Simulation summary

Compound, Case, Method, Remark, Result
bare (110) face of molybdenum, "reaction [C6H5O]* + MoCl5 → Cl* + [C6H5O]MoCl4* at a full inhibitor layer of phenol (bound by phenol → C6H5O* + ½ H2; 2.6 per nm²), surface cell area 1.54 nm²", r2SCAN+rVV10, "not checked against measurements; the adsorbed precursor is ionized, so this holds only at about one per cell", activation energy from the adsorbed state 0.72 eV
gaseous tetrakis(ethylmethylamido)hafnium (Hf(NEtMe)4), "C atom (bonded to 2 H, N and C; one of 4 alike), isolated-molecule calculation", HSE06 ΔSCF on r2SCAN+rVV10 geometries, "its lab check passed, but lacked some of these elements", "C 1s BE (vs. E_vac, one-point calibration to experiment) 290.86 eV; E_B(C 1s) − E_B(C 1s of C bonded to 4 H in gas-phase CH4) 0.02 eV"
a-SiO2 (4.1 OH/nm²), "reaction O-H* + InMe3 → O-InMe2* + CH4 (InMe3 = trimethylindium) at a full inhibitor layer of (dimethylamino)trimethylsilane (bound by SiMe3(NMe2) + H* → SiC3H9* + C2H7N; 2.8 per nm²), less one molecule per cell,, lateral cell area 1.45 nm², under 10 Pa of gas", transition-state theory on HSE06-D3(BJ)//r2SCAN+rVV10, not checked against measurements; one patch of a glass that a learned potential made; the slab has a lower form; with estimated vibrations, "Arrhenius activation energy of the reaction from the adsorbed state at 250 °C 0.80 eV; log10 of the forward rate constant from the adsorbed state (s⁻¹) at 250 °C 5.5; log10 of the backward rate constant (s⁻¹) at 250 °C -6.1; Arrhenius desorption energy E_des of the gaseous product, T = 250 °C 0.14 eV; decadic logarithm of the rate constant for release of the gaseous product from the surface in s⁻¹ at 250 °C 11.9; log10 of the reaction probability at 250 °C -7.0"
"initially bare amorphous InGaZnO4, after replacing 7.7 O per nm² by 2 F each", "reaction O(surface) + 2 HF(g) → 2 F(surface) + H2O(g), 1.16 nm² cell", rev-vdW-DF2//r2SCAN+rVV10, "not checked against measurements; a rebuilt layer, which a real surface needn't reach; one patch of a glass that a learned potential made", "ΔE_r averaged over coverage from 0 to this value -1.46 eV; avg. reaction energy, initial coverage 6.0 nm⁻², final coverage as stated -1.21 eV"
"SiH2Cl2/C54-TiSi2(131) (Si/Ti-terminated, axis convention a < b < c)", -, rev-vdW-DF2, "this method missed its lab check; some starts fell apart, so it may be short-lived", "ΔE_ads (negative for stable adsorption) -1.65 eV; energy of formation from HCl(g), SiH4(g) and H2(g) -3.24 eV"
gaseous MoO2Cl(OH)⁺, "doublet, cation of: chloro(hydroxo)dioxomolybdenum", ωB97X-D3(BJ), -, minimum spin population (Hirshfeld) of a terminal oxygen atom bound to the central molybdenum 0.21; highest Hirshfeld spin population ρ_spin of an individual monatomic O ligand on the central Mo 0.90; Hirshfeld spin population on the Cl atom -0.01; Hirshfeld spin on the coordinated OH group -0.01
fifth transition state in the aqueous cleavage of the Si-N bond of Si(NH2)2F-NHSiH3 (a cluster model of silicon nitride) by NH2O⁻, "3 further explicit waters, etchant at 1 mol/L, associative path; at this point: Si-N breaks", ωB97M-V/SMD//B3LYP-D4, the vibrations don't confirm a saddle, Wiberg bond index of the Si–N bond to the leaving group 0.08; IAO partial charge of the central Si 1.81 e; IAO-derived partial atomic charge on the N being displaced -1.02 e
La-doped rocksalt Al0.75Sc0.25N with 4.17% of the cation sites substituted, "cell and ions relaxed to zero stress, single Al34Sc12La2N48 SQS cell", r2SCAN+rVV10, -, mean Bader net atomic charge on aluminum 2.52 e; mean Bader net atomic charge on scandium 1.89 e; mean Bader net atomic charge on lanthanum 1.75 e; mean Bader net atomic charge on nitrogen -2.33 e
gas-phase reaction Cu(nacnac)(thf) → Cu(nacnac) + THF, "nacnac: N,N'-dimethyl-2,4-pentanediiminato, thf: tetrahydrofuran", a collision-limit estimate on CCSD(T)//PBE0-D3(BJ), not checked against measurements, log₁₀ of the upper-bound high-pressure-limit rate coefficient in s⁻¹ at 200 °C 12.5
film of SiO2 on (001) Si0.75Ge0.25 fully strained to Si, Si atom (bonded to 3 Si at 2.36 to 2.62 Å and 1 Ge at 2.41 Å; 2.2 Å from the defect's centre; 3.3 Å into the Si0.75Ge0.25 from the interface) at a Si vacancy (charge -2; 4.8 Å into the Si0.75Ge0.25 from the interface) in a stack, PBEsol ΔSCF on HSE06 geometries, atoms' shifts narrowly missed their lab check; one small model of the interface; the alloy is an ordered stand-in; the frozen core made Si's shifts 12% too large in test molecules, "Si 2p XPS peak shift towards higher binding energy from the mean peak position inside defect-free Si0.75Ge0.25 -0.82 eV; Si 2p core-level shift in the initial-state approximation, relative to the average for atoms inside the Si0.75Ge0.25 in the absence of the defect -0.67 eV; core-hole screening term in the silicon 2p photoemission shift from the mean line inside the Si0.75Ge0.25 before the defect is introduced -0.15 eV"
wurtzite-type AlN with gadolinium substituted on 8.33% of the cation sites, "film orientation (0001), biaxial strain -3%, one Al44Gd4N48 SQS, switching path: uniform, via layered hexagonal", r2SCAN, -, P_s = ΔP/2 along the c axis 142.0 μC/cm2
dissociative electron attachment to gas-phase RuO2Cl2 yielding Cl⁻ and RuO2Cl, -, B2GP-PLYP-D3(BJ)//ωB97X-D3(BJ), not checked against measurements, 0 K thermochemical limit for the reaction -1.02 eV
CH3CH2CH2CH3 adsorbed on the Al-terminated RuAl(100) surface, -, detailed balance with unit sticking on r2SCAN+rVV10//rev-vdW-DF2, the same calculation in rev-vdW-DF2 missed its lab check on binding energies, log10(k_d/s⁻¹) for desorption at 200 °C 11.8; log10(k_d/s⁻¹) for desorption at 300 °C 12.4; log10(k_d/s⁻¹) for desorption at 400 °C 12.7
fragmentation of AsN into arsenic and nitrogen atoms in the vapor phase, parent molecule: arsenic mononitride, r2SCAN-D4//ωB97X-D3(BJ), not checked against measurements, BDE at 0 K 4.62 eV
cleavage of the Si–Si bond in the Si cluster model SiH2(OH)-Si(SiH3)3 by HF in water, "explicit solvation by 3 further H2O, 1 mol dm⁻³ etchant, by an associative mechanism", r2SCAN-D4/SMD//B3LYP-D4, this method missed its lab check; the change with temperature is unreliable, log10 of the per-bond transition state theory rate in s⁻¹ at 80 °C in 1 M etchant 4.0
amorphous HfO2 with 6.7 OH per nm², "reaction O-H* + Hf(NMe2)4 → O-Hf(NMe2)3* + HNMe2 (Hf(NMe2)4 = tetrakis(dimethylamido)hafnium) at a full inhibitor layer of ethanethiol (bound by EtSH + OH* → C2H5S* + H2O; 3.3 per nm²), less one molecule per cell,, 1.19 nm² cell, gas at 10 Pa", transition-state theory on ωB97M-V//r2SCAN+rVV10, not checked against measurements; an unconfirmed saddle; one patch of a glass that a learned potential made; the separated products may be too high; with estimated vibrations, "log10 of the net rate per site in s⁻¹ at 150 °C, for this reaction in the absence of competing ones 4.1; log10 of the net rate per site in s⁻¹ at 250 °C, for this reaction in the absence of competing ones 4.1; log10 of the net rate per site in s⁻¹ at 350 °C, for this reaction in the absence of competing ones 4.0"